DFT results

| Crystal | Case | Theory | Remark | Result |
|---|---|---|---|---|
| methylated a-SiO$_{2}$ (SiOCH model) with 2.8 Si-CH$_{3}$ and 1.4 OH per nm² | bis(N,N'-diisopropylacetamidinato)cobalt adsorbed on a full inhibitor layer of (dimethylamino)trimethylsilane (bound by SiMe3(NMe2) + H* → SiC3H9* + C2H7N; 0.7 per nm²), lateral cell area 1.45 nm², under 10 Pa of gas | transition-state theory on ωB97M-V//r2SCAN+rVV10 | not checked against measurements; one patch of a glass that a learned potential made; the slab may have a lower form; with estimated vibrations | log10 of the equilibrium fractional coverage by the intact molecule at 250 °C, ignoring reactions -7.4 |
| chlorinated ($\bar{1}$11) face of monoclinic-phase HfO$_{2}$ with 2.3 singly coordinated and 6.9 bridging Cl ligands per nm² | reaction Ru(dmbd)(CO)3 → Ru(dmbd)(CO)2* + CO (Ru(dmbd)(CO)3 = tricarbonyl(2,3-dimethylbutadiene)ruthenium), lateral cell area 1.31 nm², under 10 Pa of gas | transition-state theory on optB88-vdW//r2SCAN+rVV10 | r2SCAN+rVV10 missed its lab check on sticking probabilities; includes the strain of a crowded layer | Arrhenius activation energy of the reaction from the adsorbed state at 250 °C 1.60 eV; base-10 logarithm of the unimolecular rate constant from the adsorbed state in s⁻¹ at 250 °C -1.4; log10(k$_{rev}$/s⁻¹) at 250 °C 8.9; lg of the reactive collision probability at the surface at 250 °C -13.3 |
| clean copper (111) surface | bis(ethylcyclopentadienyl)ruthenium adsorbed on a full inhibitor layer of 1-hexene (bound by BuCHCH2 → C6H11* + ½ H2; 2.7 per nm²), less one molecule per cell,, 1.48 nm² supercell | r2SCAN+rVV10 | not checked against measurements; the inhibitors move aside, over an unknown barrier | E$_{ads}$ of the molecule (negative = bound) -1.24 eV |
| bare TiN(100) | reaction [C4H9S]* + Y(MeCp)3 → MeCp* + [C4H9S]Y(MeCp)2 (Y(MeCp)3 = tris(methylcyclopentadienyl)yttrium) at a full inhibitor layer of butanethiol (bound by BuSH → C4H9S* + ½ H2; 5.6 per nm²), less one molecule per cell,, 1.78 nm² cell, gas at 10 Pa | transition-state theory on rev-vdW-DF2//r2SCAN+rVV10 | not checked against measurements; from a constrained structure, not a true saddle; its electronic state is in doubt; the reference layer relaxed to a lower form; with estimated vibrations | Arrhenius activation energy of the reaction from the adsorbed state at 250 °C 4.59 eV; base-10 logarithm of the unimolecular rate constant from the adsorbed state in s⁻¹ at 250 °C -32.2 |
| clean tungsten (110) surface | reaction C7H18NO2Si* → C3H8N* + C4H10O2Si* at a full inhibitor layer of (3-aminopropyl)triethoxysilane (bound by APTES → SiC7H18NO2* + C2H5O*; 1.3 per nm²), 1.48 nm² supercell | optB88-vdW//r2SCAN+rVV10 | r2SCAN+rVV10 missed its lab check on layers' densities and losses; the products may lie far above their lowest places | ΔE$_{rxn}$ to the adsorbed products 0.22 eV |
| amorphous Al2O3 with 7.2 OH per nm² | reaction MoCl5 → MoCl5* (between the inhibitors) at a full inhibitor layer of bis(dimethylamino)dimethylsilane (bound by SiMe2(NMe2)2 + H* → SiC4H12N* + C2H7N; 1.8 per nm²), 1.11 nm² cell, gas at 10 Pa | transition-state theory on rev-vdW-DF2//r2SCAN+rVV10 | not checked against measurements; from a constrained structure, not a true saddle; one patch of a glass that a learned potential made; the product can fall back, so it assumes a further step that takes 1 s; the slab has a lower form; the top may be a constrained point on the way into the layer; with estimated vibrations | log10 of the net turnover frequency in s⁻¹ at 250 °C, neglecting competing reactions -0.7; log10 of the net turnover frequency in s⁻¹ at 400 °C, neglecting competing reactions -3.8; log10 of the net turnover frequency in s⁻¹ at 550 °C, neglecting competing reactions -5.7 |
| clean ruthenium (0001) surface | full inhibitor layer of benzenethiol (bound by PhSH → C6H5S* + ½ H2), 1.57 nm² supercell, coverage of 1.9 molecules/nm² | rev-vdW-DF2//r2SCAN+rVV10 | r2SCAN+rVV10 missed its lab check on layers' densities and losses | mean ΔE$_{rxn}$ per molecule -3.95 eV |
| clean molybdenum (110) surface | MoO2Cl2 adsorbed on a full inhibitor layer of benzoic acid (bound by PhCOOH → C7H5O2* + ½ H2; 2.0 per nm²), lateral cell area 1.54 nm², under 10 Pa of gas | transition-state theory on rev-vdW-DF2//r2SCAN+rVV10 | not checked against measurements; with estimated vibrations | log10 of the equilibrium fractional coverage by the intact molecule at 400 °C, ignoring reactions -0.4 |
| amorphous MoO$_{3}$ with 4.1 × 10¹⁴ OH/cm² (model of Mo native oxide) | reaction O-H* + MoO2Cl2 → O-MoO2Cl* + HCl at a full inhibitor layer of pyridine (bound by pyridine → C5H4N* + H*; 2.0 per nm²), less one molecule per cell,, lateral cell area 1.46 nm², under 10 Pa of gas | transition-state theory on r2SCAN+rVV10 | not checked against measurements; a lower path may exist; a structure isn't fully relaxed; from a constrained structure, not a true saddle; its electronic state is in doubt; one patch of a glass that a learned potential made; the constraint may raise the top; with estimated vibrations | log10 of the net turnover frequency in s⁻¹ at 250 °C, neglecting competing reactions -0.5; log10 of the net turnover frequency in s⁻¹ at 400 °C, neglecting competing reactions -0.6; log10 of the net turnover frequency in s⁻¹ at 550 °C, neglecting competing reactions -0.7 |
| amorphous Si3N4 with 4.3 NH2 and 4.3 NH per nm² | reaction [C7H5O2]* + MoO2Cl2 → Cl* + [C7H5O2]MoO2Cl at a full inhibitor layer of benzoic acid (bound by PhCOOH + NH2* → C7H5O2* + NH3; 4.3 per nm²), less one molecule per cell,, 1.16 nm² cell, gas at 10 Pa | transition-state theory on rev-vdW-DF2//r2SCAN+rVV10 | not checked against measurements; an unconfirmed saddle; its edge-sharing tetrahedra may be unusually reactive; one patch of a glass that a learned potential made; the slab has a lower form; with estimated vibrations | log10 of the net turnover frequency in s⁻¹ at 250 °C, neglecting competing reactions -14.8; log10 of the net turnover frequency in s⁻¹ at 400 °C, neglecting competing reactions -11.6; log10 of the net turnover frequency in s⁻¹ at 550 °C, neglecting competing reactions -9.6 |